Crystal	Symmetry	Method	Remark	Result
tetragonal Mg$_{2}$FeF$_{6}$	P4$_{2}$/mnm	r²SCAN+U	-	high-frequency edge of the phonon DOS 593 1/cm; highest LO phonon frequency at Γ 593 1/cm; centroid of the phonon DOS 303 1/cm; equivalent Debye temperature for the first phonon frequency moment 581 K; largest phonon band gap 0 1/cm; zero-point vibrational energy (ZPVE) 56.3 meV atom⁻¹
wurtzite BeTe	-	r²SCAN	-	high-frequency edge of the phonon DOS 520 1/cm; centroid of the phonon DOS 279 1/cm; equivalent Debye temperature for the first phonon frequency moment 536 K; largest phonon band gap 248 1/cm; zero-point vibrational energy (ZPVE) 51.9 meV atom⁻¹; constant-volume specific heat capacity at 298 K 0.303 J g⁻¹ K⁻¹
cubic Mg$_{6}$CoO$_{8}$	Fm$\bar{3}$m	r²SCAN+U	-	high-frequency edge of the phonon DOS 685 1/cm; highest LO phonon frequency at Γ 685 1/cm; centroid of the phonon DOS 412 1/cm; equivalent Debye temperature for the first phonon frequency moment 790 K; largest phonon band gap 0 1/cm; zero-point vibrational energy (ZPVE) 76.6 meV atom⁻¹
monoclinic Pr$_{2}$Ta$_{2}$O$_{7}$Cl$_{2}$	C2/m	r²SCAN	-	high-frequency edge of the phonon DOS 919 1/cm; highest LO phonon frequency at Γ 902 1/cm; centroid of the phonon DOS 314 1/cm; equivalent Debye temperature for the first phonon frequency moment 603 K; largest phonon band gap 9 1/cm; zero-point vibrational energy (ZPVE) 58.4 meV atom⁻¹
tetragonal Tl$_{5}$Te$_{2}$Cl	I4/mcm	r²SCAN+rVV10	has imaginary modes; may be too low, without LO-TO splitting	high-frequency edge of the phonon DOS 146 1/cm
trigonal SrCuTeO$_{6}$	P312	r²SCAN	-	high-frequency edge of the phonon DOS 709 1/cm; highest LO phonon frequency at Γ 707 1/cm; centroid of the phonon DOS 365 1/cm; equivalent Debye temperature for the first phonon frequency moment 700 K; largest phonon band gap 63 1/cm; zero-point vibrational energy (ZPVE) 67.9 meV atom⁻¹
tetragonal InGeNbO$_{6}$	P4$_{2}$nm	r²SCAN	-	high-frequency edge of the phonon DOS 828 1/cm; centroid of the phonon DOS 386 1/cm; equivalent Debye temperature for the first phonon frequency moment 740 K; largest phonon band gap 17 1/cm; zero-point vibrational energy (ZPVE) 71.7 meV atom⁻¹; constant-volume specific heat capacity at 298 K 0.441 J g⁻¹ K⁻¹
triclinic SmMn(SeO$_{3}$)$_{2}$Cl	P$\bar{1}$	r²SCAN+U	-	high-frequency edge of the phonon DOS 861 1/cm; centroid of the phonon DOS 322 1/cm; equivalent Debye temperature for the first phonon frequency moment 618 K; largest phonon band gap 142 1/cm; zero-point vibrational energy (ZPVE) 59.9 meV atom⁻¹; constant-volume specific heat capacity at 298 K 0.439 J g⁻¹ K⁻¹